First-principles data

Calculations on the gas-phase reaction ZnMe(NSi2H6) → ZnMe + NSi2H6 (NSi2H6: disilylamido) with a collision-limit estimate on ωB97M-V//PBE0-D3(BJ) (remark: not checked against measurements) yield a log10 of an upper bound on the high-pressure rate constant in s⁻¹ (200 °C) of -25.2, a log10 of an upper bound on the high-pressure rate constant in s⁻¹ (300 °C) of -17.5 and a log10 of an upper bound on the high-pressure rate constant in s⁻¹ (400 °C) of -12.2.

With r2SCAN+rVV10, we obtain for Lu-doped layered hexagonal GaN (16.7% of cation sites, layers held flat) (in-plane lattice fixed to that of wurtzite (0001) at +1% biaxial strain, one Ga40Lu8N48 special quasirandom structure) a volume per cation site of 23.25 Å³, a c/a ratio of 1.497 and a mean in-plane stress (positive if tensile) of -13.2 GPa.

Calculations on GaAs (F-43m) with Te on 1.56% of the As sites (3.4×10²⁰ cm⁻³) (periodic array of neutral dopants, at the undoped r2SCAN lattice, no spin-orbit coupling) with LAK on r2SCAN geometries (remark: not checked against measurements) yield a number of free electrons per dopant of 1.

Calculations on surface decomposition of CH3NCH* to CH2NCH* + H* on the Si termination of CoSi2(111) with r2SCAN+rVV10//rev-vdW-DF2 (remark: the same calculation in rev-vdW-DF2 missed its lab check) yield an activation barrier from the adsorbed reactant of 1.48 eV.

Calculations on W at an interstitial site in triclinic ordered Hf0.5Zr0.5O2 [P-1] (atomically ordered alloy) with G0W0@r2SCAN + r2SCAN relaxation energies (remark: a lower state may be missing; spin-orbit coupling matters here, and is left out; less sure for a partly filled d or f shell; an unsure finite-size correction; the host's gap may be too narrow; not converged with the cell's size; not checked against measurements) yield a transition level above valence band (+6/+5) of 1.06 eV, a transition level above valence band (+5/+4) of 1.88 eV and a transition level above valence band (+4/+3) of 2.37 eV.

Calculations on a free-standing (112) slab of tetragonal (P42/nmc) ZrO2 with 8 cation layers (hkl in the 3.6 × 3.6 × 5.2 Å cell setting, 1 HCl/37 Å² adsorbed on each face) with r2SCAN+rVV10 (remark: not checked against measurements; it may have no barrier to the lower form; only metastable) yield a polar displacement of the cations relative to the anions in the film's middle (in-plane magnitude) of 0.036 Å and a polar displacement of the cations relative to the anions in the film's middle (out-of-plane magnitude) of 0.001 Å.

With r2SCAN ΔSCF, we obtain for a Ti atom (bonded to 6 N at 2.11 to 2.17 Å; 4.3 Å into the electrode from the electrode's outer plane) in a stack of m-phase ZrO2(010) film between TiN(001) contacts with 5.5 added oxygen atoms per square nanometer (remark: atoms' shifts narrowly missed their lab check; one small model of the interface) a core-level Ti 2p3/2 binding energy (from the Fermi level, calibrated to one measured line) of 455.04 eV and a core-level Ti 2p binding-energy shift (relative to the mean line inside the electrode) of 0.00 eV.

With CCSD(T)//ωB97X-D3(BJ), we obtain for the gas-phase dissociative ionization e⁻ + SiFBr2 → SiBr2⁺ + F + 2 e⁻ (remark: not checked against measurements) a thermochemical threshold energy at 0 K of 13.89 eV.

Calculations on an O atom (bonded to 1 In and 2 Ga at 1.84 to 2.24 Å) in amorphous multicomponent oxide with In, Ga and Zn cations in a mole ratio of 2:2:1 (melt-quench model no. 8, without defects) with LAK on r2SCAN geometries (remark: such values missed their lab check; a learned potential made the glass) yield a quadrupole coupling C_Q of ¹⁷O of -4.40 MHz.

Calculations on the aqueous-phase oxidation by the HO2⁻ anion of the Si-Si bond in Si(OH)F-Si on a silicon (100) surface modeled by an edge of a ten-atom silicon cage with H termination (with 3 extra water molecules treated explicitly, 1 mol L⁻¹ etchant, oxidation via a multistep mechanism) with LC-ωPBE-D3(BJ)/SMD//B3LYP-D4 (remark: this method missed its lab check; rough, as its top isn't a saddle) yield a Gibbs energy barrier at 25 °C (largest rise from the reactants or any minimum reached first) of 38.3 kJ/mol and a log10 of the Eyring rate per bond in s⁻¹ (25 °C, 1 mol/L of etchant) of 6.1.

With DFT (r2SCAN), we obtain for SiGe:B (F-43m, N_B = 2.2×10²⁰ cm⁻³, 0.926% of Si sites) (ordered alloy, periodic dopants in charge state q = 0, undoped lattice parameters from r2SCAN, w/o SOC) (remark: not checked against measurements) a dopant scattering potential for holes (rms matrix element times cell volume, between states 0.38 Å⁻¹ apart and 0.14 eV from the band edge) of 43 eV Å³.

With r2SCAN+rVV10, we obtain for initially bare C-type (bixbyite) In2O3(111) after HBr adsorption to a surface coverage of 3.4 per square nanometer (1.78 nm² supercell) a mean Bader charge before the modification (surface O bonded to 1 H of the added atoms) of -1.25 e, a mean Bader charge after the modification (surface O bonded to 1 H of the added atoms) of -1.28 e, a mean length of the intact back bonds to In before the modification (surface O bonded to 1 H of the added atoms) of 2.137 Å and a mean length of the intact back bonds to In after the modification (surface O bonded to 1 H of the added atoms) of 2.265 Å.

Calculations on an O atom (bonded to 2 In and 1 Ga at 1.84 to 2.15 Å) (the higher in coupling of 2 such) in amorphous multicomponent oxide with In, Ga and Zn cations in a mole ratio of 3:1:1 (melt-quench model no. 2, without defects) with r2SCAN with semicore states (remark: such values missed their lab check; a learned potential made the glass) yield a quadrupole coupling C_Q of ¹⁷O of 4.18 MHz.

With transition-state theory on optB88-vdW//r2SCAN+rVV10 (no better than guessing on published processes), we obtain for the initial uptake of methoxo(methyl)bis(methylcyclopentadienyl)hafnium after the inhibitor (dimethylamino)trimethylsilane (100 Pa; a layer with a one-molecule gap in each cell wherever it stays) on bare Cu(111) versus amorphous HfO2 with 6.7 OH per nm² (precursor at 10 Pa) (remark: r2SCAN+rVV10 missed its lab check on sticking probabilities; first steps on ideal surfaces, not a film's selectivity; one patch of a glass that a learned potential made; the limits are for a further step that takes 1 s or no time; this approach missed its lab check on selectivity; uptake on Cu(111) may be too high; uptake on HfO2 is rough) a lower limit of log10 of the uptake rate on Cu(111) over that on HfO2 (150 °C) of -10.3, a lower limit of log10 of the uptake rate on Cu(111) over that on HfO2 (250 °C) of -0.3, a upper limit of log10 of the uptake rate on Cu(111) over that on HfO2 (150 °C) of 7.6 and a upper limit of log10 of the uptake rate on Cu(111) over that on HfO2 (250 °C) of 6.3.

Calculations on the gas-phase dissociation Htriaz⁻ → triaz⁻ + H (parent molecule: 1,3-diisopropyltriazene, triaz: the neutral radical of the 1,3-diisopropyltriazenido ligand) with ωB97M-V//ωB97X-D3(BJ) (remark: not checked against measurements; more diffuse functions might bind the anion more; the ion is at best metastable) yield a dissociation energy at 0 K of 1.42 eV.

With PBEsol on rescaled r2SCAN geometries, we obtain for F trapped at a vacancy of Ti in TiN [Fm-3m] (F next to 3 Ti and 4 N, including the vacancy's formation, F taken from F2 gas, removed Ti referred to the pure element) (remark: not checked against measurements) a solution energy (without zero-point energy) of 4.37 eV and a solution energy (with zero-point energy from r2SCAN) of 4.42 eV.